gallium sesquisulfide [No. 109]
functional: PBEsol
isotropic shear modulus μ (Hill approximation): 18.11 GPa
E_VRH: 45.24 GPa
elastic stiffness c11: 74.68 GPa
elastic stiffness c12: 13.19 GPa
elastic stiffness c13: 11.69 GPa
elastic stiffness c33: 51.94 GPa

Cs2LiCoC6N6 [No. 225], neutral C vacancy defect (Vac_C), 32-atom cell, from the pure elements
functional: r2SCAN
formation enthalpy: 2.7 eV

HfTiSnS6 [No. 8], sheet, 1 layer
functional: LDA
electron band mass: 0.60 m0

Ti4Mo(100) surface [No. 11], 8.9 Å film
functional: HSE06
E_vac − E_F: 3.8 eV

TiRh4Zn2Al [P4/mmm], V substituting for Ti, 1 in 4
functional: HSE06
DOS within ~0.4 eV of E_F: 0.180 states/eV per atom

NiPd5Sn8 [P1]
functional: MACE-MPA-0 (machine-learned potential)
S-wave velocity of the polycrystalline material: 1.842 km/s
Debye temperature Θ_D from the average sound velocity: 224.2 K

Sr3Ca2Al5Sn [P-6m2], neutral Ca vacancy, 33-atom cell
functional: r2SCAN
average outward breathing displacement of the defect's nearest neighbours: 0.009 Å
largest displacement magnitude among host-lattice atoms: 0.401 Å

Ni5GeAs2(001) surface [No. 71], 11.2 Å film
functional: r2SCAN+rVV10
E_surf: 1.4 J/m²

B2 ZnZr
functional: r2SCAN
unit-cell edge length a: 3.325 Å
expt.: a = 3.336 Å (CsCl type)

BaZrWN4 [No. 11], neutral N vacancy defect (Vac_N) (site 2 of 3), 28-atom cell
functional: HSE06
calculated largest gap near E_F: 1.077 eV
calculated energy separation between the highest filled and lowest empty states: 0.626 eV
net spin magnetization integrated over the cell: 1 μB
max. atomic spin moment m_s: 0.129 μB

YCu7O12 [No. 204], neutral O self-interstitial (O_i), 40-atom cell, from the pure elements
functional: MACE-MPA-0 (machine-learned potential)
formation enthalpy: 1.9 eV

TiAu2Al [No. 123]
functional: PBEsol
net magnetic moment μ: 0.2 Bohr magnetons per atom

La2Pt3PdSn2 [No. 156]
functional: PBEsol
min. optical phonon freq. at Γ (imag. as negative): 54.31 cm-1

Ca2Rh2Sb(100) surface [No. 15], 14.4 Å film
functional: optPBE-vdW
E_vac − E_F: 3.5 eV

TiSn2S2Te2Se2 [No. 12]
functional: r2SCAN+D3(BJ)
cell volume per atom: 27 Å³/atom

HfZrNbS6, neutral Nb-on-Zr antisite defect (Nb_Zr) in a sheet, 36-atom cell
functional: HSE12s
DOS within ~0.4 eV of E_F: 0.271 states/eV per atom

K4Y2Sb2Se7I [No. 1], middle pair
functional: PBEsol
remark: doubtful
pair binding energy (negative = bound): -0.173 eV

Cr4ZnGaS8 [No. 119], neutral Cr vacancy defect (Vac_Cr), 28-atom cell, from the pure elements
functional: MACE-MPA-0 (machine-learned potential)
formation enthalpy: 2.0 eV

BaGa2Ge2 [Cmcm], (110) surface, 12.2 Å film
functional: r2SCAN
average distance from each atom to its closest neighbor: 2.667 Å
slab thickness d between the centres of the outermost atoms: 11.13 Å
separation of the closest pair of atoms: 2.467 Å

Pd3PtSi8 [No. 12]
functional: AM05
remark: doubtful: it includes the strain energy of another functional's geometry
enthalpy of formation: -0.4 eV/atom

CdHgSeTe [No. 156]
functional: PBE0-1/3
calculated largest gap near E_F: 1.226 eV
calculated energy separation between the highest filled and lowest empty states: 1.226 eV

Sc3Cu2Zn3 [No. 189], Ga-on-Zn substitution (Ga_Zn), 1 in 9
functional: r2SCAN
unit-cell edge length a: 6.678 Å
lattice constant c: 3.559 Å
mean dopant–neighbour distance over the 10 closest atoms: 2.837 Å
change in average atomic volume: 0.112 %

1T-SiTe2 [P-3m1], Pd substituting for Si, 1 in 9
functional: OFR2
DOS within ~0.4 eV of E_F: 0.368 states/eV per atom

Ba3CrO5 [No. 140], neutral Ba vacancy defect (Vac_Ba) (8-fold site), 36-atom cell
functional: PBE0
calculated energy separation between the highest filled and lowest empty states: 1.911 eV
net spin magnetization integrated over the cell: 6 μB
max. atomic spin moment m_s: 1.588 μB